First-principles data

Compound, Symmetry, Case, Method, Remark, Result
CdZn2Se3, P31m, "(10-10) surface, 12.2 Å film", HSE06, -, computed band gap 2.51 eV
CdRhF₆, "R-3, #148", "neutral Rh interstitial, 32-atom simulation cell, with respect to the elemental phases", HSE06, doubtful: it includes the strain energy of another functional's geometry, formation energy -1.80 eV
Ti₃Ag, "P4/nmm, #129", "Cd incorporated on the Ag sublattice, substituted fraction x = 1/8", PET-OMat-S (machine-learned potential), -, ΔE_sub -0.08 eV
Ir₂Co₃PtAl₂, "Pmmm, #47", -, PBEsol, -, length of lattice vector a 3.761 Å; b 3.640 Å; lattice parameter c 7.404 Å; crystallographic density D_x 13.28 g/cm³; avg. NN distance r_NN 2.556 Å; mean nearest-neighbour (NN) distance of platinum for a coordination number of 12 2.657 Å